Computed values

| compound | symmetry | case | functional | computed band-gap energy [eV] |
|---|---|---|---|---|
| Ca$_{2}$NiRh$_{3}$ | R$\bar{3}$m | +2% axial strain in the [1$\bar{1}$00] direction | LDA | 0.0 |
| TiV2CN2 | Cm | - | AM05 | 0.0 |
| AgAuCl$_{4}$ | C2/c | (001) in-plane biaxial strain of +2% | SOGGA11-X | 3.8 |
| RbRhTe$_{2}$ | R$\bar{3}$m | - | PBEsol | 0.5 |
| HfO$_{8}$Zr$_{3}$ | C222 | - | HSE06 | 5.6 |
| Ag$_{2}$GeSnSr | Imm2 | - | HISS | 0.0 |
| Rb2PbCd2Se4 | C2/m | +2% uniaxial strain along [010] | PBEsol | 1.2 |
| InIr$_{2}$Zr | P4/mmm | - | LAK | 0.0 |
| Ni3Ge | P63/mmc | -2.4% uniaxial strain along [1-100] | PBEsol | 0.0 |
| Ga4PAsSb2 | Amm2 | - | r²SCAN+D4 | 0.4 |
| AlCa$_{3}$O | Pm$\bar{3}$m | - | SOGGA | 0.0 |
| Al$_{3}$As$_{3}$InSb | Pm | - | HSE06 | 1.4 |